crystal; symmetry; functional; result
Sc3Pt4In; Pmma; r²SCAN; "reflectance trough wavelength 440 nm; R_min at the reflectivity dip 27 %"
LiMn3Ti2O10; P1; HSE06; calculated energy gap 3.41 eV